{"formula": "MoCoRhGa", "sg": "P4/nmm", "case": "1/1 superlattice", "xc": "PBEsol", "DOS within ~0.4 eV of E_F [states/eV per atom]": 0.801, "degree of spin polarisation around E_F [%]": 15.87, "maximum atom-resolved spin moment [μ_B]": 0.784}
{"formula": "AgAuAl2S4", "sg": "P3m1", "case": "2/2 superlattice", "xc": "HSE06", "calculated density [g/cm³]": 5.537, "⟨d_NN⟩ [Å]": 2.392, "a-axis length [Å]": 3.511, "cell parameter along the c axis [Å]": 27.37, "average distance between Ag and its 4 nearest neighbours [Å]": 2.650, "average distance between Au and its 4 nearest neighbours [Å]": 2.644}
{"formula": "ZrSnS2Se2", "sg": "Cc", "xc": "SevenNet-l3i5 (machine-learned potential)", "Hill-averaged shear modulus G_H [GPa]": 15.77, "isotropic Young's modulus in the Voigt–Reuss–Hill (VRH) scheme [GPa]": 40.47, "polycrystalline Poisson's ratio ν (Hill average)": 0.283, "longitudinal acoustic velocity (polycrystalline average) [km s⁻¹]": 3.377, "transverse elastic wave velocity in the polycrystal [km s⁻¹]": 1.857, "θ_D from the mean sound velocity [K]": 207.7}
{"formula": "Mo2Ni3Pt3", "sg": "R-3m", "case": "1/1 superlattice", "xc": "rev-vdW-DF2", "DOS within ~0.4 eV of E_F [states/eV per atom]": 1.333, "degree of spin polarisation around E_F [%]": 8.70}
{"formula": "ordered Hf0.5Ti0.5In0.5Al0.25Ga0.25", "sg": "Pmm2", "case": "1/1 superlattice", "xc": "HSE06", "theoretical band-gap energy [eV]": 0.0}
{"formula": "LaBr2I", "sg": "P21/m", "xc": "revTPSS", "remark": "doubtful", "electron effective mass [m_0]": 2.95}
{"formula": "Co2AgAl", "sg": "P4/mmm", "xc": "HSE06", "DOS within ~0.4 eV of E_F [states/eV per atom]": 0.347, "degree of spin polarisation around E_F [%]": -27.81, "maximum atom-resolved spin moment [μ_B]": 1.834}
{"formula": "rock-salt TaC", "sg": "Fm-3m", "xc": "r²SCAN", "polycrystalline Poisson's ratio ν (Hill average)": 0.223, "longitudinal acoustic velocity (polycrystalline average) [km s⁻¹]": 6.711, "transverse elastic wave velocity in the polycrystal [km s⁻¹]": 4.006, "θ_D from the mean sound velocity [K]": 591.7, "experiment": "Poisson's ratio 0.24 (298 K), Debye temperature 573 K (from elastic constants, per gram-atom basis, average or preferred value)"}
{"formula": "Ba2ScBiN6", "sg": "P4/mmm", "case": "1/1 superlattice", "xc": "r²SCAN", "DOS within ~0.4 eV of E_F [states/eV per atom]": 1.000}
{"formula": "La2PdPtGa2N2", "sg": "P-4m2", "case": "1/1 superlattice", "xc": "PET-OMat-S (machine-learned potential)", "formation energy from the elements [eV atom⁻¹]": -1.0}
{"formula": "ordered Ta0.5Nb0.5Pd3", "sg": "Pmm2", "case": "1/1 superlattice", "xc": "MS2", "theoretical band-gap energy [eV]": 0.0}
{"formula": "Zr2Ta2FeCo", "sg": "P422", "case": "2 + 2 superlattice", "xc": "PBEsol", "volume [Å^3/atom]": 16}